Calculations on P substituting for Ni at the (111) twin boundary in MnP-type NiSi (one solute atom per 1.14 nm²) with DFT-PBEsol (remark: not checked against measurements) yield a lowest segregation energy, referenced to a substitutional site in bulk NiSi (negative values favour segregation) of -1.35 eV.